First-principles data

| Compound | Space group | Theory | Volume [Å³ per atom] |
|---|---|---|---|
| PtSn$_{3}$Se$_{2}$S$_{6}$ | No. 166 | DFT-PBEsol | 23.4 |